## AsIn6P4Sb in C2, neutral interstitial O atom (O(i)), 36-atom cell
HSE06 results
calculated widest gap near the Fermi level: 0.891 eV
calculated gap between filled and empty levels: 0.891 eV

## vacancy-ordered double perovskite Cl6HfRb2 in Fm-3m, Ta atom occupying a Hf lattice site (Ta(Hf)), 1 in 4
PBEsol results
calculated widest gap near the Fermi level: 3.164 eV
calculated gap between filled and empty levels: 0.000 eV

## CdCsGdSe3 in Cmcm, Bi atom occupying a Cd lattice site (Bi(Cd)), 1 in 6
mBEEF results
calculated widest gap near the Fermi level: 1.769 eV
calculated gap between filled and empty levels: 0.023 eV
measured: undoped CdCsGdSe3 (Cmcm): band gap 2.54 eV (single crystal, (001) face)

## hexagonal BaTiO3 in P63/mmc
PBEsol results
calculated widest gap near the Fermi level: 1.813 eV
calculated gap between filled and empty levels: 1.813 eV
measured: BaTiO3 (phase not stated): band gap 3.41 eV (polycrystal, thermal gap extrapolated to 0 K from high-temperature redox enthalpies, high-temperature equilibrium conductivity)